DFT results

- tetragonal Cu2InGaTe4 (space group I-42m), +1% biaxial strain in the (001) plane: PET-MAD-S 1.6 (machine-learned potential) (remark: without LO-TO splitting) ω_max(Γ) 208 cm^-1
- tetragonal W2SO5 (space group P4mm), +1.5% biaxial strain in the (110) plane, other dimensions held: PBE0 (remark: without LO-TO splitting) ω_max(Γ) 1080 cm^-1
- rhombohedral TiVMo2O6 (space group R3): GGA-PBEsol (remark: doubtful: it relaxed to a cell whose proportions differ from the given one's by over 8%; without LO-TO splitting) ω_max(Γ) 622 cm^-1
- rhombohedral Ta4Mo (space group R-3m), +2.25% uniaxial strain along [11-20]: r²SCAN (remark: without LO-TO splitting) ω_max(Γ) 210 cm^-1
- MoWGe4 (space group Cmmm), at 6 GPa: PET-OMat-S (machine-learned potential) (remark: without LO-TO splitting) ω_max(Γ) 263 cm^-1
- trigonal MgYIr2Ga2 (space group P-3m1): PET-OMat-S (machine-learned potential) (remark: without LO-TO splitting) ω_max(Γ) 273 cm^-1
- rhombohedral ordered In0.2Ga0.8P (space group R3m): GGA-PBEsol (remark: without LO-TO splitting) ω_max(Γ) 382 cm^-1
- TiSnO4 (space group I41/amd): HSE (remark: without LO-TO splitting) ω_max(Γ) 925 cm^-1
- BaLaNO (space group R3m): AM05 (remark: without LO-TO splitting) ω_max(Γ) 453 cm^-1
- rhombohedral CoPt2Al4 (space group R-3m), +1.2% biaxial strain in the (0001) plane: GGA-PBEsol (remark: without LO-TO splitting) ω_max(Γ) 348 cm^-1
- Cu2Ag5 (space group C2/m): PET-OMat-S (machine-learned potential) (remark: without LO-TO splitting) ω_max(Γ) 171 cm^-1
- monoclinic BaZrSi2O7 (space group C2), on the lattice of SrZrSi2O7: r2SCAN+D3(BJ) (remark: without LO-TO splitting) ω_max(Γ) 1020 cm^-1